{"compound": "MoF6/GaN(10-10), clean surface", "system": "coverage 1.01 per nm², intact", "method": "r2SCAN+rVV10", "shortest F-Ga bond length between adsorbate and surface [Å]": 1.95, "shortest Mo-N bond length between adsorbate and surface [Å]": 1.88, "largest Δr(Mo–F) upon adsorption [Å]": 0.287}